| compound | symmetry | case | theory | remark | result |
|---|---|---|---|---|---|
| Ca1 Hf2 O6 Pb1 | #123 | - | DFT-PBEsol | - | formation enthalpy -2.88 eV atom⁻¹ |
| Cd1 Hg1 Te3 Zn1 | #44 | +3% biaxial strain in the (001) plane | DFT-PBEsol | doubtful: the gap is so narrow that the bands may be inverted | mh* (harmonic average over directions) 0.067 m0 |
| Al1 Mn1 Ni1 | #194 | - | DFT (LDA) | - | mean density of states in a window of roughly ±0.2 eV centred on EF 0.695 states/eV per atom; spin polarization near the Fermi level -38.46 %; maximum atom-resolved spin moment 2.940 μB |
| cubic lithium bismuthide | - | - | DFT-PBEsol | - | isotropic shear modulus μ (Hill approximation) 23.36 GPa; Young's modulus (Voigt–Reuss–Hill average) 55.64 GPa; elastic stiffness coefficient c11 41.83 GPa; elastic stiffness coefficient c12 24.05 GPa; elastic stiffness coefficient c44 43.59 GPa |